DFT results

formula  space group  method  heat of formation [eV atom⁻¹]
BaMg5Ag2  Immm  DFT-r2SCAN  -0.15
tetragonal Tb2RuAl4Si2  I4/mmm  DFT-r2SCAN  -0.70